Calculated properties

| compound | symmetry | system | theory | remark | result |
|---|---|---|---|---|---|
| MgCoGeO4 | Imma, no. 74 | - | PBE+U | - | largest spin moment on one atom 2.722 μB |
| YTaO4 (yttrium tantalate) | P21/c, no. 14 | (001) facet, film thickness 3.8 Å | GGA-PBE | - | electron affinity 2.17 eV |
| Zr2CN(110) surface | P4/mmm, no. 123 | film thickness 11.6 Å | AM05 | - | work function 2.70 eV |
| CsLiCrO4 | F-43m | (110) surface, 11.6 Å film | GGA-PBE | doubtful | ionization energy 6.15 eV |
| FePd | R-3m | (10-10) surface, 3.9 Å film | GGA-PBE | - | mean distance to the nearest neighbour 2.495 Å; distance between the film's outermost nuclei 2.908 Å; shortest distance between two atoms 2.334 Å |
| CoPd2Ni | Pmmm, no. 47 | - | r²SCAN | - | density of states within about 0.2 eV of the Fermi level 0.985 states/eV per atom; mean Fermi velocity 3.198 10⁵ m/s; spin polarisation near the Fermi level -72.75 %; largest spin moment on one atom 2.153 μB |
| CrWMo2O12 | P4, no. 75 | - | DFT-LDA | doubtful: it includes the strain energy of another functional's geometry | energy of mixing from WMoO6 and CrMoO6 in the P4cc structure 25.69 meV/atom |
| ScTaPd2Sn2 | R3m | (11-20) surface, 4.5 Å film | GGA-PBE | - | electron affinity 3.92 eV |